Q: What does r²SCAN on HSE06 geometries give for a Hg-for-Al substitution (Hg(Al)) in corundum (aluminum oxide) (charge 0, spin 1/2, about C1 symmetry, nucleus: O with 3 Al at 1.83 to 1.98 Å and 1 Hg at 2.05 Å, 4.13 Å from the atom with the most spin) (remark: in a test radical the isotropic part was over 25% off the all-electron value)?
A: The isotropic ¹⁷O hyperfine coupling a is -48.2 MHz and the axial ¹⁷O hyperfine coupling b (A∥ = a + 2b) is -35.5 MHz.

Task: estimate the PBEsol on HSE06 geometries result for F on O's site next to Hf on Si's site in α-quartz SiO2 [P3221] (charge 0, spin 1/2, about C1 symmetry, nucleus: O with 1 Si at 1.60 Å and 1 Hf at 1.91 Å, 4.58 Å from the atom with the most spin) (remark: this charge is never the stable one).
Answer: isotropic ¹⁷O hyperfine coupling a -17.3 MHz, axial ¹⁷O hyperfine coupling b (A∥ = a + 2b) -3.55 MHz, quadrupole coupling eQVzz/h of ¹⁷O -2.72 MHz and net spin on the atom (in its Voronoi cell) 0.022 electrons

Task: estimate the DD-PBE0 on HSE06 geometries result for Sr on Hf's site next to a vacancy of O in HfZrO4 [Pc] (polar orthorhombic phase, Hf and Zr in alternate (001) planes, charge -1, spin 1/2, on the O site with 2 Hf and 1 Zr at a mean 2.11 Å, about C1 symmetry, nucleus: O with 2 Hf at 2.03 to 2.23 Å and 1 Zr at 2.15 Å, 4.03 Å from the atom with the most spin).
Answer: isotropic ¹⁷O hyperfine coupling a -7.45 MHz, axial ¹⁷O hyperfine coupling b (A∥ = a + 2b) -1.93 MHz, quadrupole coupling eQVzz/h of ¹⁷O 1.59 MHz and net spin on the atom (in its Voronoi cell) 0.035 electrons

Q: What does PBEsol on HSE06 geometries give for a Ga-for-Ge substitution (Ga(Ge)) in rutile germania [P42/mnm] (charge 0, spin 1/2, about Cs symmetry, nucleus: O with 2 Ge at 1.97 to 2.00 Å and 1 Ga at 2.06 Å, with the most spin)?
A: The isotropic ¹⁷O hyperfine coupling a is -14.0 MHz, the axial ¹⁷O hyperfine coupling b (A∥ = a + 2b) is -48.8 MHz, the quadrupole coupling eQVzz/h of ¹⁷O is 0.28 MHz and the net spin on the atom (in its Voronoi cell) is 0.329 electrons.

Task: estimate the DD-PBE0 on HSE06 geometries result for a H–Ta defect pair (H(i)–Ta(Hf)) in ferroelectric orthorhombic hafnia (charge -1, spin 1/2, about C1 symmetry, nucleus: O with 2 Hf at 2.05 to 2.11 Å, 1 Ta at 2.06 Å and 1 H at 2.28 Å, 2.06 Å from the atom with the most spin) (remark: the electron may be partly the host's own).
Answer: isotropic ¹⁷O hyperfine coupling a -2.05 MHz, axial ¹⁷O hyperfine coupling b (A∥ = a + 2b) -6.11 MHz, quadrupole coupling eQVzz/h of ¹⁷O 2.77 MHz and net spin on the atom (in its Voronoi cell) 0.053 electrons

Task: estimate the PBEsol on HSE06 geometries result for a Nb–Ge defect pair (Nb(Zr)–Ge(Zr)) in monoclinic zirconium dioxide [P21/c] (charge -2, spin 1/2, about C1 symmetry, nucleus: O with 1 Ge at 1.98 Å, 1 Nb at 2.00 Å and 1 Zr at 2.05 Å, 2.0 Å from the atom with the most spin).
Answer: isotropic ¹⁷O hyperfine coupling a 2.28 MHz, axial ¹⁷O hyperfine coupling b (A∥ = a + 2b) -0.93 MHz, quadrupole coupling eQVzz/h of ¹⁷O 1.24 MHz and net spin on the atom (in its Voronoi cell) 0.007 electrons

Q: What does DD-PBE0 on HSE06 geometries give for a vacancy–Li defect pair (V(O)–Li(Mg)) in MgO (magnesia) (charge 0, spin 1/2, about C4v symmetry, nucleus: O with 5 Mg at 2.06 to 2.10 Å and 1 Li at 2.15 Å, 4.78 Å from the atom with the most spin, mean of 4 alike)?
A: The isotropic ¹⁷O hyperfine coupling a is -10.6 MHz, the axial ¹⁷O hyperfine coupling b (A∥ = a + 2b) is -2.14 MHz, the quadrupole coupling eQVzz/h of ¹⁷O is -0.51 MHz and the net spin on the atom (in its Voronoi cell) is 0.013 electrons.

Q: What does r²SCAN on HSE06 geometries give for a Mn-for-La substitution (Mn(La)) in hexagonal lanthana (charge +2, spin 1, about C3v symmetry, nucleus: O with 6 La at 2.46 to 2.86 Å, 5.83 Å from the atom with the most spin, mean of 3 alike) (remark: in a test radical the isotropic part was over 25% off the all-electron value)?
A: The isotropic ¹⁷O hyperfine coupling a is -0.55 MHz and the axial ¹⁷O hyperfine coupling b (A∥ = a + 2b) is -0.25 MHz.

Task: estimate the HSE result for an As-for-Ga substitution (As(Ga)) in beta-gallium(III) oxide [C2/m] (charge +1, spin 1/2, on the Ga site with 4 O at a mean 1.84 Å, about Cs symmetry, nucleus: O with 1 As at 1.80 Å and 2 Ga at 1.96 Å, 1.8 Å from the atom with the most spin) (remark: this charge is never the stable one).
Answer: isotropic ¹⁷O hyperfine coupling a -159 MHz, axial ¹⁷O hyperfine coupling b (A∥ = a + 2b) -32.9 MHz, net spin on the atom (in its Voronoi cell) 0.190 electrons, net s spin on the atom (in its PAW sphere) 0.018 electrons and net p spin on the atom (in its PAW sphere) 0.158 electrons

Q: What does PBEsol on HSE06 geometries give for a vacancy–Mg defect pair (V(O)–Mg(Ti)) in tetragonal STO [I4/mcm] (charge +1, spin 1/2, on the O site with 4 Sr and 2 Ti at a mean 2.49 Å, about C1 symmetry, nucleus: O with 2 Ti at 1.95 to 2.23 Å and 3 Sr at 2.63 to 2.89 Å, with the most spin, mean of 2 alike) (remark: this charge is never the stable one; some of the distortion may be the host's own)?
A: The isotropic ¹⁷O hyperfine coupling a is -24.4 MHz, the axial ¹⁷O hyperfine coupling b (A∥ = a + 2b) is -55.1 MHz, the quadrupole coupling eQVzz/h of ¹⁷O is -4.75 MHz and the net spin on the atom (in its Voronoi cell) is 0.364 electrons.

Task: estimate the r²SCAN on HSE06 geometries result for vanadium (V, which isn't a vacancy) on Ti's site in anatase TiO2 [I41/amd] (charge 0, spin 1/2, about Cs symmetry, nucleus: O with 2 Ti at 1.91 to 1.96 Å and 1 V at 2.00 Å, 2.0 Å from the atom with the most spin) (remark: in a test radical the isotropic part was over 25% off the all-electron value).
Answer: isotropic ¹⁷O hyperfine coupling a 2.92 MHz and axial ¹⁷O hyperfine coupling b (A∥ = a + 2b) -0.83 MHz

Task: estimate the DD-PBE0 on HSE06 geometries result for a N–N defect pair (N(O)–N(O)) in bixbyite indium(III) oxide [Ia-3] (charge +2, spin 1, about C2 symmetry, nucleus: O with 4 In at 2.10 to 2.28 Å, 3.25 Å from the atom with the most spin, mean of 2 alike).
Answer: isotropic ¹⁷O hyperfine coupling a -4.55 MHz, axial ¹⁷O hyperfine coupling b (A∥ = a + 2b) -1.27 MHz, quadrupole coupling eQVzz/h of ¹⁷O -1.62 MHz and net spin on the atom (in its Voronoi cell) 0.014 electrons